Calculated properties

HF-induced Si–Si bond scission in the silicon model cluster SiH(OH)2–SiH3 in the aqueous phase, 3 additional explicit water molecules, 1 M etchant, associative mechanism; LC-ωPBE-D3(BJ)/SMD//B3LYP-D4 (remark: this method missed its lab check); Gibbs energy change ΔG for forming the prereaction complex from the separated reactants at 25 °C: 21.9 kJ mol⁻¹; Gibbs free energy of the first transition state (Si-F bond formation and H transfer) relative to the separated reactants at 25 °C: 52.8 kJ mol⁻¹; Gibbs free energy of the intermediate (adduct) relative to the separated reactants at 25 °C: 47.5 kJ mol⁻¹; free energy of the second transition state (Si–Si bond breaking, 3 hydrogen transfers) with respect to the isolated reactants at 25 °C: 87.6 kJ mol⁻¹; product-complex free energy at 25 °C, referenced to the free reactants: -104.3 kJ mol⁻¹
Ga(OH)2(H2O)-OSn(OH)3 + HCl reaction in water (Ga-O cleavage, cluster model of In, Ga, Zn or Sn oxide, e.g. IGZO, ITO), 3 extra explicit H2O, [preassociated etchant] = 1 M, via initial coordination of the entering group to the metal; ωB97M-V/C-PCM//B3LYP-D4 (remark: this method missed its lab check; includes the metal's uptake of water; the metal may hold too few waters; forms with a further bridge, which can be much lower, were left out); Gibbs energy change ΔG for forming the prereaction complex from the separated reactants at 25 °C: -108.3 kJ mol⁻¹; Gibbs free energy of the first transition state (Ga-Cl bond formation and H transfer) relative to the separated reactants at 25 °C: -92.8 kJ mol⁻¹; relative free energy of the pre-cleavage intermediate carrying a new non-aqua ligand on the metal (25 °C, sum of isolated reactants set to zero): -117.8 kJ mol⁻¹; product-complex free energy at 25 °C, referenced to the free reactants: -104.7 kJ mol⁻¹
Sc-O bond breaking by F⁻(aq) in Sc2O3 modeled as a Sc(OH)2(H2O)-OSc(OH)2(H2O) cluster, 3 extra explicit H2O, [etchant] = 1 M, incoming ligand coordinates to the metal first; ωB97M-V/C-PCM//B3LYP-D4 (remark: this method missed its lab check; includes the metal's uptake of water; the metal may hold too few waters; forms with a further bridge, which can be much lower, were left out); Gibbs energy change ΔG for forming the prereaction complex from the separated reactants at 25 °C: -74.0 kJ mol⁻¹; free energy of the Sc–F bond-forming transition state TS1 relative to the isolated reactants at 25 °C: -25.7 kJ mol⁻¹; relative free energy of the pre-cleavage intermediate carrying a new non-aqua ligand on the metal (25 °C, sum of isolated reactants set to zero): -117.4 kJ mol⁻¹; Gibbs free energy change ΔG on going from the separated reactants to the second TS (Sc–O scission) at 25 °C: -69.0 kJ mol⁻¹; product-complex free energy at 25 °C, referenced to the free reactants: -63.3 kJ mol⁻¹
the aqueous cleavage of the Ga-O bond of Ga(OH)2(H2O)-OGa(OH)2(H2O) (a cluster model of Ga2O3) by water, 3 further explicit waters, in pure water, hydrolysis; PBE0-D3(BJ)/SMD//B3LYP-D4 (remark: this method missed its lab check; includes the metal's uptake of water; the metal may hold too few waters; forms with a further bridge, which can be much lower, were left out); Gibbs energy change ΔG for forming the prereaction complex from the separated reactants at 25 °C: -13.0 kJ mol⁻¹; free energy barrier to Ga–O bond breaking measured from the isolated reactants at 25 °C: 23.1 kJ mol⁻¹; product-complex free energy at 25 °C, referenced to the free reactants: -6.9 kJ mol⁻¹
splitting of GeCl(OH)2-OGeH3 (GeO2 model cluster) at the Ge–O bond by H2O2 (its O–O bond remaining unbroken) under aqueous conditions, 3 additional explicit water molecules, 1 M etchant, associative mechanism; r²SCAN-D4/SMD//B3LYP-D4 (remark: this method missed its lab check); Gibbs energy change ΔG for forming the prereaction complex from the separated reactants at 25 °C: 9.9 kJ mol⁻¹; Gibbs free energy of the first transition state (Ge-O bond formation and H transfer) relative to the separated reactants at 25 °C: 25.6 kJ mol⁻¹; ΔG of the first intermediate (adduct) vs. separated reactants at 25 °C: 22.1 kJ mol⁻¹; Gibbs free energy of the second transition state (H transfer) relative to the separated reactants at 25 °C: 23.0 kJ mol⁻¹; Gibbs energy ΔG of the 2nd intermediate (addition complex) relative to the infinitely separated reactants at 25 °C: 22.5 kJ mol⁻¹; free energy of the third transition state (Ge-O bond breaking) with respect to the isolated reactants at 25 °C: 43.1 kJ mol⁻¹
Si(OSiH3)3-OH + NH4⁺/F⁻ (aqueous Si–O cleavage, SiO2 cluster model), microsolvated by 3 additional H2O, c(preassociated etchant) = 1 mol/L, associative path; r²SCAN-D4/SMD//B3LYP-D4 (remark: this method missed its lab check); Gibbs energy change ΔG for forming the prereaction complex from the separated reactants at 25 °C: 9.9 kJ mol⁻¹; free energy of the Si–F bond-forming transition state TS1 relative to the isolated reactants at 25 °C: 38.8 kJ mol⁻¹; ΔG of the first intermediate (adduct) vs. separated reactants at 25 °C: 21.7 kJ mol⁻¹; Gibbs energy ΔG of the 2nd intermediate (addition complex) relative to the infinitely separated reactants at 25 °C: 45.6 kJ mol⁻¹; free energy of the third transition state (Si-O bond breaking) with respect to the isolated reactants at 25 °C: 66.1 kJ mol⁻¹; product-complex free energy at 25 °C, referenced to the free reactants: 24.8 kJ mol⁻¹
breaking of the Si-N bond in a cluster model of SiBN, Si(OH)3-NHBH2, on reaction with H3PO4 in the aqueous phase, 3 extra explicit H2O, [etchant] = 1 M, direct route, no adduct; LC-ωPBE-D3(BJ)/SMD//B3LYP-D4 (remark: this method missed its lab check); Gibbs energy change ΔG for forming the prereaction complex from the separated reactants at 25 °C: 20.2 kJ mol⁻¹; ΔG_TS vs. isolated reactants (Si–O formation + Si–N scission, T = 25 °C): 102.7 kJ mol⁻¹; product-complex free energy at 25 °C, referenced to the free reactants: -26.8 kJ mol⁻¹
Si–N bond-breaking reaction of Si(NHSiH3)2(OH)-NHSiH3 (a cluster representing silicon nitride) with HF and H3PO4 in water, microsolvated by 3 additional H2O, c(preassociated etchant) = 1 mol/L, associative path; ωB97M-V/C-PCM//B3LYP-D4 (remark: this method missed its lab check); Gibbs energy change ΔG for forming the prereaction complex from the separated reactants at 25 °C: 41.1 kJ mol⁻¹; free energy of the Si–O bond-forming transition state TS1 relative to the isolated reactants at 25 °C: 52.8 kJ mol⁻¹; ΔG of the first intermediate (adduct) vs. separated reactants at 25 °C: 21.8 kJ mol⁻¹; Gibbs free energy of the second transition state (H transfer) relative to the separated reactants at 25 °C: 42.2 kJ mol⁻¹; Gibbs energy ΔG of the 2nd intermediate (addition complex) relative to the infinitely separated reactants at 25 °C: 43.4 kJ mol⁻¹; ΔG‡(TS3) relative to separated reactants (Si–F formation + 2 H transfers, 25 °C): 52.3 kJ mol⁻¹
the aqueous cleavage of the Si-Si bond of Si(SiH3)(OH)2-SiH3 (a cluster model of silicon) by water (helped by HF), 3 further explicit waters, etchant at 1 mol/L, direct path with no adduct; r²SCAN-D4/SMD//B3LYP-D4 (remark: this method missed its lab check); Gibbs energy change ΔG for forming the prereaction complex from the separated reactants at 25 °C: 11.8 kJ mol⁻¹; Gibbs free energy of TS1 (Si–O formation, Si–Si cleavage and H transfer) relative to the separated reactants at 25 °C: 90.5 kJ mol⁻¹; Gibbs free energy of the intermediate (bond cleaved, new group on the central atom) relative to the separated reactants at 25 °C: 81.1 kJ mol⁻¹; Gibbs free energy of TS2 (2 H transfers) relative to the separated reactants at 25 °C: 73.7 kJ mol⁻¹; product-complex free energy at 25 °C, referenced to the free reactants: -88.3 kJ mol⁻¹
aqueous oxidation of the Si-H bond of Si(BH3⁻)(SiH3)(OH)-H (a cluster model of silicon with boron) by H2O2, concerted oxidation with 3 additional explicit waters, etchant concentration 1 mol L⁻¹; LC-ωPBE-D3(BJ)/SMD//B3LYP-D4 (remark: this method missed its lab check); Gibbs energy change ΔG for forming the prereaction complex from the separated reactants at 25 °C: 25.8 kJ mol⁻¹; relative Gibbs free energy of the TS (separated reactants = 0, 25 °C, forms Si-O and H-O, breaks Si-H and O-O, transfers 4 H): 165.4 kJ mol⁻¹; product-complex free energy at 25 °C, referenced to the free reactants: -419.3 kJ mol⁻¹
aqueous Si(OH)F2-OSi(OH)3 + HF2⁻ reaction (Si–O cleavage, SiO2 cluster model), 3 additional explicit water molecules, 1 M etchant, associative mechanism; r²SCAN-D4/SMD//B3LYP-D4 (remark: this method missed its lab check); Gibbs energy change ΔG for forming the prereaction complex from the separated reactants at 25 °C: -20.2 kJ mol⁻¹; Gibbs free energy of the first transition state (Si-F bond formation and H transfer) relative to the separated reactants at 25 °C: -1.3 kJ mol⁻¹; ΔG of the first intermediate (adduct) vs. separated reactants at 25 °C: -28.2 kJ mol⁻¹; relative Gibbs energy of TS2 (Si-F formation and H transfer, 25 °C, separated reactants = 0): 17.8 kJ mol⁻¹; Gibbs energy ΔG of the 2nd intermediate (addition complex) relative to the infinitely separated reactants at 25 °C: -0.1 kJ mol⁻¹; G(INT3, adduct) − G(separated reactants) at 25 °C: -12.5 kJ mol⁻¹
aqueous oxidation of the Si-Si bond of SiH(SiH3)2-SiH3 (a cluster model of silicon) by peracetic acid with HF, 3 extra explicit H2O, preassociated etchant at 1 mol/L, concerted oxidation; ωB97M-V/SMD//B3LYP-D4 (remark: this method missed its lab check); Gibbs energy change ΔG for forming the prereaction complex from the separated reactants at 25 °C: 26.4 kJ mol⁻¹; Gibbs energy of the transition state relative to the separated reactants (2 Si-O bonds form, Si-Si breaks, O-O breaks and 2 H transfers, 25 °C): 119.1 kJ/mol; product-complex free energy at 25 °C, referenced to the free reactants: -458.0 kJ mol⁻¹
splitting of Si(OH)3-OAs(OH)2 (model cluster for arsenic-doped oxide) at its Si–O bond with HF as the etchant in aqueous medium, 3 additional explicit water molecules, 1 M etchant, associative mechanism; ωB97M-V/SMD//B3LYP-D4 (remark: this method missed its lab check); Gibbs energy change ΔG for forming the prereaction complex from the separated reactants at 25 °C: 18.9 kJ mol⁻¹; free energy of the Si–F bond-forming transition state TS1 relative to the isolated reactants at 25 °C: 48.5 kJ mol⁻¹; Gibbs free energy of the intermediate (adduct) relative to the separated reactants at 25 °C: 35.5 kJ mol⁻¹; free energy of the second transition state (Si–O bond breaking and hydrogen transfer) with respect to the isolated reactants at 25 °C: 39.2 kJ mol⁻¹; product-complex free energy at 25 °C, referenced to the free reactants: -2.2 kJ mol⁻¹
wet-etch reaction in which aqueous F⁻ breaks the Si-Si bond of silicon modeled as a Si(OH)3-SiH3 cluster, 3 additional explicit water molecules, 1 M etchant, associative mechanism; r²SCAN-D4/SMD//B3LYP-D4 (remark: this method missed its lab check); Gibbs energy change ΔG for forming the prereaction complex from the separated reactants at 25 °C: 3.1 kJ mol⁻¹; free energy of the Si–F bond-forming transition state TS1 relative to the isolated reactants at 25 °C: 37.7 kJ mol⁻¹; ΔG of the first intermediate (adduct) vs. separated reactants at 25 °C: 24.7 kJ mol⁻¹; ΔG(separated reactants → TS2) for Si–Si bond cleavage at 25 °C: 46.4 kJ mol⁻¹; free energy of intermediate 2, with the bond cleaved and a new group on the centre, relative to the isolated reactants at 25 °C: 13.5 kJ mol⁻¹; G_rel of the 3rd TS (H transfer, T = 25 °C, zero at separated reactants): 9.2 kJ mol⁻¹
the aqueous oxidation of the Si-Si bond of Si(SiH3)F2-SiH3 (a cluster model of silicon) by H2O2 with HF, 3 further explicit waters, etchant at 1 mol/L, its parts already together, multistep oxidation; r²SCAN-D4/SMD//B3LYP-D4 (remark: this method missed its lab check); Gibbs energy change ΔG for forming the prereaction complex from the separated reactants at 25 °C: 27.2 kJ mol⁻¹; Gibbs free energy of the intermediate (adduct) relative to the separated reactants at 25 °C: 28.2 kJ mol⁻¹; Gibbs free energy of TS2 (Si–O formation, Si–Si and O–O cleavage, H transfer) relative to the separated reactants at 25 °C: 23.7 kJ mol⁻¹; product-complex free energy at 25 °C, referenced to the free reactants: -534.5 kJ mol⁻¹
HF-induced splitting of the Si–N bond in a water-solvated silicon nitride cluster (Si(NH2)3-NHSi(NH2)3), 3 additional explicit water molecules, 1 M etchant, associative mechanism; PBE0-D3(BJ)/SMD//B3LYP-D4 (remark: this method missed its lab check); Gibbs energy change ΔG for forming the prereaction complex from the separated reactants at 25 °C: -22.0 kJ mol⁻¹; free energy of the Si–F bond-forming transition state TS1 relative to the isolated reactants at 25 °C: 14.1 kJ mol⁻¹; ΔG of the first intermediate (adduct) vs. separated reactants at 25 °C: -52.5 kJ mol⁻¹; Gibbs energy ΔG of the 2nd intermediate (addition complex) relative to the infinitely separated reactants at 25 °C: -10.6 kJ mol⁻¹; G_rel of the 3rd TS (H transfer, T = 25 °C, zero at separated reactants): -1.8 kJ mol⁻¹; G(INT3, adduct) − G(separated reactants) at 25 °C: -29.1 kJ mol⁻¹